* isolated system of one neutral cadmium atom and one neutral iodine atom, lowest electronic state found, relative to the separate atoms: scalar-relativistic LDA (remark: not checked against measurements) interatomic potential energy U(r) at r = 0.35 Å 9329.3 eV, interatomic potential energy U(r) at r = 0.4 Å 6496.4 eV, interatomic potential energy U(r) at r = 0.45 Å 4714.6 eV, interatomic potential energy U(r) at r = 0.5 Å 3498.2 eV, interatomic potential energy U(r) at r = 0.6 Å 1980.4 eV, interatomic potential energy U(r) at r = 0.7 Å 1152.6 eV